Calculated properties

compound; functional; E − E_initial [eV]
Si: the Si(001) surface with 1 Cl, 2 F and 1 H added, structure 4fd71c; PBEsol; -2.71
HfO2: monoclinic HfO2 with 2 N and 1 O added, structure 6777be; PBEsol; 0.75
SiO2: α-quartz with 1 C and 3 N added, and 2 O removed, structure a0afcb; r²SCAN; -0.42